| formula | space group | case | functional | remark | result |
|---|---|---|---|---|---|
| SnCN2 | P6_3/mmc, hexagonal | - | MGGAC | - | electronic DOS in a window of about ±0.2 eV centered on the Fermi energy 0.052 states/eV per atom |
| Ba2CaAu | Pmmn, orthorhombic | biaxially strained by -2.4% in the (100) plane | rMGGAC | - | electronic DOS in a window of about ±0.2 eV centered on the Fermi energy 1.135 states/eV per atom |
| orthorhombic nickel germanide | Pnma, orthorhombic | -1% uniaxial deformation along [001] | DFT (LDA) | - | electronic DOS in a window of about ±0.2 eV centered on the Fermi energy 0.285 states/eV per atom |
| Ni4Rh5Cu | P4/mmm, tetragonal | - | DFT-HSE06 | doubtful: a missing or small moment may come from starting with too little spin, or none | electronic DOS in a window of about ±0.2 eV centered on the Fermi energy 0.886 states/eV per atom |
| NbPt3 | Pm-3m | - | DFT-HSE06 | - | electronic DOS in a window of about ±0.2 eV centered on the Fermi energy 1.078 states/eV per atom; average Fermi velocity 3.127 10⁵ m/s; Voigt–Reuss–Hill shear modulus 65.51 GPa; VRH Young's modulus 182.1 GPa; C11 368.8 GPa; C12 230.2 GPa |
| La4RhLi3 | Pmm2, orthorhombic | lattice fixed to that of La4RhCu3 | DFT-r2SCAN | - | electronic DOS in a window of about ±0.2 eV centered on the Fermi energy 0.908 states/eV per atom; Voigt–Reuss–Hill shear modulus 5.66 GPa; VRH Young's modulus 16.17 GPa; Hill-averaged Poisson ratio 0.428; longitudinal wave velocity of the polycrystalline aggregate 2.819 km/s; transverse wave speed c_T in a polycrystalline solid 0.997 km/s |
| Cr2GaC MAX phase | P63/mmc | - | TM | - | electronic DOS in a window of about ±0.2 eV centered on the Fermi energy 0.765 states/eV per atom |
| VCu | P4/mmm, tetragonal | - | mTASK | - | electronic DOS in a window of about ±0.2 eV centered on the Fermi energy 1.030 states/eV per atom; average Fermi velocity 4.133 10⁵ m/s |
| Cr3Si-type triniobium aluminide | - | uniaxial strain ∥ [001]: -1.5%, transverse dimensions constant | TASK | - | electronic DOS in a window of about ±0.2 eV centered on the Fermi energy 1.276 states/eV per atom |
| CoPd2 | Immm, orthorhombic | biaxially strained by +0.75% in the (001) plane | DFT-r2SCAN | - | electronic DOS in a window of about ±0.2 eV centered on the Fermi energy 0.612 states/eV per atom; average Fermi velocity 4.924 10⁵ m/s; spin polarisation of the electronic states near the Fermi level -59.72 %; maximum spin magnetic moment on a single atom 2.253 Bohr magnetons; E_strained − E_unstrained 1.278 meV/atom; avg. in-plane stress (+ = tension) 2.041 GPa |
| PtSi2 | C2/m | - | MS-B86bl | - | electronic DOS in a window of about ±0.2 eV centered on the Fermi energy 0.197 states/eV per atom |
| NiPd3Te6 | R3m | - | DFT-r2SCAN | - | electronic DOS in a window of about ±0.2 eV centered on the Fermi energy 0.397 states/eV per atom |
| Ti2W3Ni | C2, monoclinic | at 4 GPa | AM05 | - | electronic DOS in a window of about ±0.2 eV centered on the Fermi energy 0.932 states/eV per atom |
| AgNi6Au | P4/mmm | - | DFT (LDA) | - | electronic DOS in a window of about ±0.2 eV centered on the Fermi energy 1.642 states/eV per atom; spin polarisation of the electronic states near the Fermi level -72.07 %; maximum spin magnetic moment on a single atom 0.513 Bohr magnetons |
| VPd7 | Fm-3m, cubic | - | DFT (LDA) | - | electronic DOS in a window of about ±0.2 eV centered on the Fermi energy 1.471 states/eV per atom; spin polarisation of the electronic states near the Fermi level 23.45 %; maximum spin magnetic moment on a single atom 0.824 Bohr magnetons |
| Nb2In | I4/mmm, tetragonal | - | DFT-HSE06 | - | electronic DOS in a window of about ±0.2 eV centered on the Fermi energy 0.494 states/eV per atom; average Fermi velocity 5.133 10⁵ m/s; Voigt–Reuss–Hill shear modulus 86.70 GPa; VRH Young's modulus 216.7 GPa; C11 244.5 GPa; C12 124.5 GPa |